LaCo4Ru [Cmmm] by PBEsol → bulk modulus B0 143 GPa
rhombohedral SrSn2 [R-3m, No. 166] by r²SCAN+rVV10 → formation energy -0.62 eV/atom
tetragonal TaMoCrC [P4/nmm, No. 129] by r²SCAN → ρ 10.88 g/cm³, E_hull (compound itself excluded from the hull) 47 meV per atom, cohesive energy Ec 6.48 eV/atom, DOS at the Fermi level 0.16 per eV per atom
monoclinic SrGaO [P21/m, No. 11] by r²SCAN → ρ 5.31 g/cm³, E_hull (compound itself excluded from the hull) 69 meV per atom, cohesive energy Ec 4.43 eV/atom, DOS at the Fermi level 0.11 per eV per atom
corundum-type gallium sesquioxide by r²SCAN+U → computed energy gap 3.55 eV [measured: band gap = 5.1 eV (α, corundum)]
rhombohedral Co15P49 [R-3, No. 148] by r²SCAN → V/N 14.3 Å³/atom
Fe7IrO12 [R3] by r²SCAN+U → bulk modulus B0 220 GPa
orthorhombic CaCdSe2 [Pnma, No. 62] by r²SCAN → formation energy -1.41 eV/atom
monoclinic CrMo5Te6 [Pm, No. 6] by r²SCAN+rVV10 → magnetic moment 0.00 μB/atom
Ni4Pd11CdSe2 [P4/mmm] by r²SCAN → ρ 10.30 g/cm³, E_hull (compound itself excluded from the hull) 51 meV per atom, cohesive energy Ec 4.01 eV/atom, DOS at the Fermi level 0.64 per eV per atom
monoclinic bismuth iron oxide [Pm, No. 6] by HSE06 → computed energy gap 3.11 eV
orthorhombic copper monofluoride [Cmcm, No. 63] by r²SCAN+U → V/N 12.2 Å³/atom
trigonal CaMg5Bi3 [P312, No. 149] by r²SCAN → ρ 5.05 g/cm³, E_hull (compound itself excluded from the hull) 41 meV per atom, cohesive energy Ec 2.38 eV/atom, DOS at the Fermi level 0.15 per eV per atom
monoclinic Ag2CoGe2Te5 [Cm, No. 8] by r²SCAN → magnetic moment 0.00 μB/atom
orthorhombic MnRh3Sb4 [Pbam, No. 55] by r²SCAN+rVV10 → V/N 19.6 Å³/atom
BiRh3S6 [P21/c] by r²SCAN+rVV10 → ρ 6.46 g/cm³, E_hull (compound itself excluded from the hull) 39 meV per atom, cohesive energy Ec 4.41 eV/atom
Rb2PaTiTe6 [Fm-3m] by r²SCAN+rVV10 → bulk modulus B0 45 GPa
SrFeP2O7 [P21/c] by r²SCAN+U → shear modulus 39 GPa, Young's modulus 98 GPa
tetragonal Co3C2 [P4/mbm, No. 127] by r²SCAN → ρ 7.78 g/cm³, E_hull (compound itself excluded from the hull) 489 meV per atom, cohesive energy Ec 5.39 eV/atom, DOS at the Fermi level 0.60 per eV per atom
Fe6NiRh4Ga [P2/m] by r²SCAN → largest local moment 3.31 Bohr magnetons, μ0M 1.71 T, spin polarization ratio at the Fermi energy (absolute value) 54 %, ferromagnetic stabilization energy relative to the lowest competing magnetic order 38 meV per magnetic atom
tetragonal CoSnGe [P4/nmm, No. 129] by r²SCAN → ρ 8.14 g/cm³, E_hull (compound itself excluded from the hull) 136 meV per atom, cohesive energy Ec 3.89 eV/atom, DOS at the Fermi level 0.56 per eV per atom
monoclinic Ba3Mg4Hg2Bi6 [C2/m, No. 12] by r²SCAN → magnetic moment 0.00 μB/atom
rhombohedral Ni2Ge3O8 [R-3m, No. 166] by r²SCAN+U → ρ 5.48 g/cm³
AuIn2Bi [P-3m1] by r²SCAN+rVV10 → formation energy -0.18 eV/atom
ScV2O6 [Cm] by r²SCAN+U+rVV10 → formation energy -2.78 eV/atom
orthorhombic Zn2GaO3(NO3) [Ima2, No. 46] by r²SCAN+rVV10 → ρ 4.47 g/cm³, E_hull (compound itself excluded from the hull) 78 meV per atom, cohesive energy Ec 4.10 eV/atom
rhombohedral Al2Hf3N5 [R3m, No. 160] by r²SCAN → V/N 11.3 Å³/atom
Sc3Si4Bi3 [P2/m] by r²SCAN+rVV10 → V/N 22.9 Å³/atom
full-Heusler Fe2TiGe [Fm-3m] by r²SCAN → ρ 8.18 g/cm³, E_hull (compound itself excluded from the hull) 95 meV per atom, cohesive energy Ec 4.76 eV/atom
orthorhombic Ta6Si [Cmmm, No. 65] by r²SCAN → formation energy -0.09 eV/atom
Sr2YMn2FeO9 [P3] by r²SCAN+U → formation energy -2.65 eV/atom
Cr2SnBi4 [P-1] by r²SCAN+rVV10 → V/N 28.0 Å³/atom